First-principles data

ZrPtSn in F-43m by HSE06 => volume per atom 21.4 Å³ per atom
Zn5SSe3Te in Imm2 by PBEsol => harmonic average of the effective mass of holes over crystal directions 0.245 mₑ, GH 28.44 GPa, isotropic Young's modulus in the Voigt–Reuss–Hill (VRH) scheme 74.28 GPa, polycrystalline Poisson's ratio ν (Hill average) 0.306, vL (polycrystal) 4.387 km/s